Q: What does DFT-HSE06 give for Mg3La3Pt2Pd (P-62m)?
A: The calculated band gap E_g is 0.00 eV.

Task: estimate the HSE06+D3 result for monoclinic benzene (C6H6).
Answer: calculated band gap E_g 5.39 eV

Q: What does BEEF-vdW give for Sc8MnCu2 (C2/m)?
A: The electronic DOS in a window of about ±0.4 eV centered on the Fermi energy is 1.058 states/eV per atom.

Task: estimate the DFT-HSE06 result for aluminium tetraoxycarbide (Cmc2_1) (-1% biaxial strain in the (001) plane) (remark: doubtful).
Answer: orientationally averaged effective hole mass (harmonic average) 5.214 mₑ

Task: estimate the Stillinger-Weber (force field) result for Cd3Zn3S2Se4 (P3m1).
Answer: G_Hill 33.89 GPa, isotropic Young's modulus in the Voigt–Reuss–Hill (VRH) scheme 86.36 GPa, C11 116.8 GPa, C12 42.54 GPa, C13 36.50 GPa and C33 109.7 GPa

Task: estimate the r2SCAN+SOC result for V2CSb (P6_3/mmc) (on the lattice of Ti2CSb).
Answer: calculated band gap E_g 0.00 eV

Q: What does r2SCAN+D3(BJ) give for montroydite (mercury monoxide) (Pnma) (-2.4% uniaxial strain along [010], other dimensions held)?
A: The onset energy of strong light absorption (abs. coeff. 10/μm) is 2.798 eV, the power reflection coefficient at 589 nm is 21.67 %, the n(589 nm) is 2.712, the k at 589 nm is 0.266, the n(193 nm) is 1.844 and the k at 193 nm is 1.107.
Measurements on unstrained HgO (Pnma) find a refractive index of 2.5 (293 K).

Task: estimate the DFT-PBEsol result for V2IrNi2Si4 (P3m1) (-2% uniaxial strain along [0001]).
Answer: electronic DOS in a window of about ±0.2 eV centered on the Fermi energy 0.562 states/eV per atom, near-E_F spin polarization 30.29 %, largest on-site spin moment 0.637 Bohr magnetons, energy relative to the unstrained structure 3.722 meV per atom and tension-positive uniaxial stress -4.015 GPa

Q: What does HSE06+D3(BJ) give for C4H5F2NO2 (P2_1/c) (at 3 GPa) (remark: doubtful)?
A: The orientationally averaged effective hole mass (harmonic average) is 7.207 mₑ.

Q: What does v2-sregTM give for palladous bromide (Pa-3)?
A: The electronic DOS in a window of about ±0.4 eV centered on the Fermi energy is 0.625 states/eV per atom.

Q: What does MACE-MPA-0 (machine-learned potential) give for ordered BeAl0.5Ga0.5SiAs3 (P1)?
A: The heat of formation is -0.26 eV/atom.

Task: estimate the MN12-SX result for γ-brass Cu9In4 (at 2.5 GPa).
Answer: calculated band gap E_g 0.00 eV

Q: What does DFT-PBEsol give for In2AlN3 (I4/mmm)?
A: The average volume per atom is 11.3 Å3/atom.

Q: What does DFT-r2SCAN give for NiInGaTe4 (I-4)?
A: The electronic DOS in a window of about ±0.2 eV centered on the Fermi energy is 0.819 states/eV per atom.

Q: What does rev-vdW-DF2 give for hafnium triselenide (P2_1/m)?
A: The average volume per atom is 23.4 Å3/atom.

Q: What does LC-ωPBE give for Cu2GaVS4 (I-4)?
A: The largest on-site spin moment is 1.890 Bohr magnetons.

Task: estimate the revTPSS result for SrPtH4 (Immm).
Answer: orientationally averaged effective hole mass (harmonic average) 0.477 mₑ

Task: estimate the HISS result for RhCu3Al3 (R3m).
Answer: calculated band gap E_g 0.00 eV

Task: estimate the DFT-r2SCAN result for rock salt mercury(II) telluride (at 4 GPa).
Answer: electronic DOS in a window of about ±0.2 eV centered on the Fermi energy 0.530 states/eV per atom and average electron speed at the Fermi level 8.546 10⁵ m/s

Q: What does DFT-HSE06 give for RuAsSe (P2_1) (+3% biaxial strain in the (001) plane)?
A: The average volume per atom is 18.1 Å3/atom.

Q: What does DFT-HSE06 give for VGaF3 (Pm-3m)?
A: The largest on-site spin moment is 2.422 Bohr magnetons.

Task: estimate the LDA (VWN) result for BaCaSb (P4/nmm).
Answer: calculated band gap E_g 0.00 eV

Task: estimate the SevenNet-0 (machine-learned potential) result for Ti5Ni3 (P4/mmm) (+2.4% biaxial strain in the (001) plane).
Answer: energy relative to the unstrained structure 4.521 meV per atom and mean in-plane stress σ_∥ (positive = tensile) 2.316 GPa

Q: What does DFT-PBEsol give for ordered Al0.75Ga0.25O (C2) (+2% biaxial strain in the (001) plane) (remark: doubtful)?
A: The CBM effective mass is 0.89 mₑ.

Q: What does DFT-PBEsol give for Pd2Zn3 (P-3m1) (+2% biaxial strain in the (0001) plane)?
A: The average volume per atom is 16.0 Å3/atom.

Task: estimate the EAM (force field) result for Fe2Co2Ni3 (Cmmm).
Answer: lowest optical phonon frequency at Γ (imaginary shown as negative) -96.67 cm-1

Task: estimate the DFT-PBEsol result for Cs2LiInCl6 (Fm-3m).
Answer: G_Hill 13.54 GPa, isotropic Young's modulus in the Voigt–Reuss–Hill (VRH) scheme 34.36 GPa, C11 39.13 GPa, C12 17.51 GPa and C44 15.75 GPa

Q: What does DFT-r2SCAN give for Mg6Te5Se (C2/m) (+2.4% shear strain between [001] and [010])?
A: The orientationally averaged effective hole mass (harmonic average) is 0.366 mₑ, the energy relative to the unstrained structure is 1.615 meV per atom and the tangential stress is 0.851 GPa.

Task: estimate the DFT (LDA) result for Ca2Ag7AuP4 (Pm).
Answer: calculated band gap E_g 0.00 eV

Q: What does DFT-r2SCAN give for A15 Ta3Au (-3% biaxial strain in the (111) plane)?
A: The electronic DOS in a window of about ±0.2 eV centered on the Fermi energy is 1.232 states/eV per atom and the mean in-plane stress σ_∥ (positive = tensile) is -7.188 GPa.

Task: estimate the RPA@PBEsol result for PtMn7 (P-6m2) (remark: doubtful: it includes the strain energy of another functional's geometry).
Answer: heat of formation -0.03 eV/atom

Q: What does r2SCAN50 give for tin monocarbide (R3m)?
A: The average volume per atom is 15.4 Å3/atom.